DFT results

The (010) surface of La3PdCu3 (space group Cmcm) was studied in DFT-r2SCAN, where its work function Φ equals 2.3 eV.